Calculated properties

CuInAl3GaO8 [R3m] | SevenNet-0 (machine-learned potential) (remark: without LO-TO splitting) | highest Γ-point phonon frequency 707 cm-1